When MnPdAs2O7 (space group C2/c) is calculated with PBE+U, the ΔH_f is -1.56 eV/atom.
When IrCo2NiSi8 (space group R3m, #160) is calculated with SevenNet-l3i5 (machine-learned potential), the bulk elastic modulus is 163 GPa.